Calculated properties

Compound & Space group & Functional & Mass density [g/cc] & Energy above the lowest-energy combination of other phases [meV per atom] & Cohesive energy (E_coh) [eV atom⁻¹] \\
\hline
ZrSiSe4 & C2/m & r2SCAN+rVV10 & 4.59 & 58 & 4.58 \\